First-principles data

Hf2Mn3Fe [R-3m], Mg substituting for Mn, 1 in 12 by DFT (r2SCAN) (remark: doubtful) -> density of states within about 0.4 eV of the Fermi level 0.816 states/eV per atom, spin polarisation near the Fermi level -13.09 %, net spin moment of the cell 21.25 μB, largest spin moment on one atom 3.000 μB
Fe2Co2PtNi [P-3m1], (10-10) surface, d_slab = 7.0 Å by DFT (r2SCAN) (remark: doubtful: the cells may differ in a second way, such as a distortion that only some of them made, so their differences needn't come from the stated change) -> density of states within about 0.2 eV of the Fermi level 0.745 states/eV per atom, spin polarisation near the Fermi level -64.73 %, largest spin moment on one atom 3.074 μB